First-principles data

Task: estimate the DFT (r2SCAN) result for the SiO2/4H-SiC(11-20) interface with one nearby Si atom replaced by C (layer: amorphous SiO2, distance from interface 2: 2.1 Å, bonded atoms: 4 O) (remark: one site in one model; includes a wider rearrangement of the stack; its rebonding leaves an atom further out short of a bond; involves a charge that breaks a bond of the interface's own; not converged with the cell's size; its depth differs with its charge; the same calculation in HSE06 missed its lab check).
Answer: effective U for charge state -1 0.86 eV